DFT results

formula  symmetry  system  functional  remark  result
MgAg2MnO4  P2/m  neutral Mn vacancy, 32-atom cell, from the pure elements  DFT (PBEsol)  doubtful  formation energy E_f 7.73 eV
tetragonal AgLaMgSi₂  No. 119  neutral antisite Ag on the La sublattice (Ag_La), 25-atom supercell, referenced to the pure elements  DFT-LDA  doubtful: it includes the strain energy of another functional's geometry  formation energy E_f 3.60 eV
orthorhombic Ga₄PAsSb₂  No. 38  neutral interstitial P (Pᵢ), 32-atom supercell  hybrid DFT (HSE06)  doubtful: a hybrid seldom loses a moment, so this one has probably kept a false state from its start  computed largest gap near EF 0.592 eV; computed HOMO-LUMO energy gap ΔEHL 0.000 eV; cell spin magnetic moment 0.000 μ_B; highest spin moment of any atom 0.000 μ_B
In6Se5S  P3m1  P substituting for S, 1 in 4  RS-DDH  -  cell spin magnetic moment 1 μ_B; highest spin moment of any atom 0.217 μ_B
trigonal Zn₂Hg₃CdS₆  No. 156  Mg incorporated on the Zn sublattice (Mg_Zn) (site 2 of 2), 1 of 6 replaced  WC  -  computed largest gap near EF 0.359 eV; computed HOMO-LUMO energy gap ΔEHL 0.359 eV
monoclinic GaLa₃O  No. 12  neutral vacant O site (Va_O), 30-atom supercell  HISS  -  electronic density of states near the Fermi level (within about 0.4 eV) 0.697 states/eV per atom
monoclinic Cu₃AlNi  No. 8  -  HISS  -  electronic density of states near the Fermi level (within about 0.4 eV) 0.265 states/eV per atom
B19 RhMo(0 0 1) surface  -  film 19.1 angstroms in thickness  DFT (PBEsol)  -  surface energy γ 2.49 J m⁻²
cubic SrTiO3  Pm-3m  Y substituting for Ti, 1 in 8  DFT (r2SCAN)  doubtful  cell spin magnetic moment 0.332 μ_B; highest spin moment of any atom 0.031 μ_B
IrRh2Pt  R-3m  (11-20) surface, 8.1 Å film  vdW-DF-cx  -  electronic density of states near the Fermi level (within about 0.2 eV) 1.582 states/eV per atom
trigonal NbZrHfS₆  No. 149  nanosheet, 4-layer slab  optB86b-vdW  -  electronic density of states near the Fermi level (within about 0.2 eV) 0.492 states/eV per atom
rhombohedral PtSrO₃(101̄1) surface  No. 148  film 9.2 angstroms in thickness  hybrid DFT (HSE06)  -  E_vac − E_CBM 4.38 eV
hexagonal SnLaMg  No. 194  In incorporated on the Mg sublattice (In_Mg), 1 of 12 replaced  DFT (PBEsol)  -  substitution energy 0.03 eV
monoclinic Sn₂Au₃Pd₂(0 1 0) surface  No. 12  film 5.2 angstroms in thickness  DFT (r2SCAN)  doubtful: it includes the strain energy of another functional's geometry  surface energy γ 0.97 J m⁻²
monoclinic Ag₂Cr₂SbS₆(0 1 0) surface  No. 12  film 10.7 angstroms in thickness  hybrid DFT (HSE06)  -  computed Eg 0.92 eV
MgNiIn5  P4/mmm  Ag substituting for Mg, 1 in 4  DFT (PBEsol)  -  substitution energy 0.53 eV
orthorhombic Al₃In₄As₇  No. 44  Ge incorporated on the As sublattice (Ge_As) (next to 3 Al and 1 In), 1 of 14 replaced  hybrid DFT (HSE06)  -  substitution energy 2.08 eV
cubic dicesium cerium hexachloride(1 1 1) surface  No. 225  film 18.3 angstroms in thickness  hybrid DFT (HSE06)  -  computed Eg 3.51 eV
orthorhombic W₂MgO₆  No. 31  Li incorporated on the Mg sublattice (Li_Mg), 1 of 4 replaced  hybrid DFT (HSE06)  -  electronic density of states near the Fermi level (within about 0.4 eV) 0.244 states/eV per atom
Mn12Al23Tl  Amm2  -  PBEsol+DMFT  not the ground state  maximum PM-phase persistent d-shell moment 2.153 μ_B; largest instantaneous d-shell moment m_inst 2.714 μ_B
triclinic Ge₆SSeTe₄  No. 1  neutral vacant Ge site (Va_Ge) (next to 1 S and 5 Te), 24-atom supercell  hybrid DFT (HSE06)  -  computed largest gap near EF 1.000 eV; computed HOMO-LUMO energy gap ΔEHL 0.000 eV
TaPd  P4/nmm  (110) surface, 7.0 Å film  DFT (PBEsol)  -  surface energy γ 2.34 J m⁻²
CrIr2Rh  I4/mmm  (100) surface, 7.5 Å film  DFT (PBEsol)  -  net magnetization 0.30 μ_B/atom
tetragonal RbCl₂F  No. 123  neutral vacant Cl site (Va_Cl), 32-atom supercell, referenced to the pure elements  hybrid DFT (HSE06)  -  formation energy E_f 1.02 eV